Computed values

The (101) surface of Fe6SnSi (P4/mmm) (ending in half a plane of Fe over 2 Fe) was studied in DFT-r2SCAN, where its electron work function equals 3.89 eV.

the Ag2TeSeS2 (010) surface (Cc) (terminated by S over Ag, from the bulk band edges) was studied in r2SCAN+rVV10, where its ionization potential equals 5.63 eV.

Antisite In on the Bi sublattice in In3BiTe6 (P21/m) was studied in r2SCAN+rVV10 with HSE06 band edges (remark: further charges may be stable), where its unpaired electron count at charge -1 equals 1 and its unpaired electron count at charge -2 equals 0.00.

C at the As position in ZnBeGe2As4 (I-4) was studied in DFT-HSE06, where its ε(0/−) − Ev equals 0.03 eV and its Ec − ε(0/−) equals 1.28 eV.